First-principles data

r2SCAN+rVV10 gives CsGaTi2O6 (space group Immm, no. 71) a K_0 of 83 GPa.